First-principles data

The (100) surface of IrNiSi2 (space group Pmn21) (7.0 Å film) was studied in PBE, where its specific surface energy equals 2.0 J/m^2.
Within PBE, a (100) slab of rutile vanadium(IV) oxide (space group #136) (4.5 Å film) is found to have a density of states N(E) averaged over approximately EF ± 0.2 eV of 0.369 states/eV per atom, a spin polarisation in the vicinity of the Fermi level of 99.88 % and a max. atomic spin moment ms of 1.163 μ_B.